Simulation summary

[r²SCAN] Fe3GaGe2 (P6/mmm, no. 191): magnetization M = 0.0 μB per atom
[r2SCAN+rVV10] RbK2Cu2Cl6 (C2/m): magnetization M = 0.1 μB per atom
[r2SCAN+U+rVV10] CsFe2GeI8 (P1): magnetization M = 0.0 μB per atom
[r2SCAN+U] NaLi2CrF6 (R3, no. 146): magnetization M = 0.3 μB per atom